{"formula": "Mg2GeSiO6", "sg": "Cc", "xc": "PBEsol", "enthalpy of formation [eV per atom]": -2.58}